DFT results

According to DFT (r2SCAN), CaHfAg2Sn4 (space group P4/mmm) has a density of states within about 0.2 eV of the Fermi energy of 0.379 states/eV per atom.
According to LAK, ordered Nb0.5Ta0.5C (space group P4/mmm) (at the lattice parameters of ZrTaC2) has a density of states within about 0.2 eV of the Fermi energy of 0.352 states/eV per atom and an avg. Fermi velocity vF of 8.490 10⁵ m/s.
According to DFT (PBEsol), Si4GeCSn2 (space group Cm) (-0.75% (001) biaxial strain) has a density of states within about 0.2 eV of the Fermi energy of 0.128 states/eV per atom, a strain energy per atom of 1.140 meV per atom and an average in-plane normal stress (+ tensile, − compressive) of -1.119 GPa.
At the AM05 level, InBi (space group F-43m) (remark: doubtful) shows a density of states within about 0.2 eV of the Fermi energy of 0.090 states/eV per atom.
According to DFT (PBE), AgAuCu2Sn4 (space group P3m1) (on the lattice of CoAuCu2Sn4) has a density of states within about 0.2 eV of the Fermi energy of 0.343 states/eV per atom.
According to optB88-vdW, K (space group Im-3m) has a density of states within about 0.2 eV of the Fermi energy of 0.749 states/eV per atom, an avg. Fermi velocity vF of 8.224 10⁵ m/s, a Voigt–Reuss–Hill shear modulus of 1.11 GPa, an E_VRH of 3.09 GPa, an elastic constant C11 of 4.97 GPa and an elastic constant C12 of 4.47 GPa. As measured, K (Im-3m) has a shear modulus of 1.27 GPa (bcc, 90 K), a Young's modulus of 3.6 GPa (bcc), a C11 of 3.7 GPa (bcc, single crystal, 298 K) and a C12 of 3.3 GPa (single crystal).
At the WC level, BiTiO3 (space group Pm-3m) (pressure: 6 GPa) shows a density of states within about 0.2 eV of the Fermi energy of 0.432 states/eV per atom.
At the DFT (r2SCAN) level, NaS (space group Pm-3m) (pressure: 6 GPa) shows a density of states within about 0.2 eV of the Fermi energy of 0.742 states/eV per atom, an avg. Fermi velocity vF of 5.943 10⁵ m/s and an enthalpy relative to the P63/mmc phase of 345.5 meV per atom.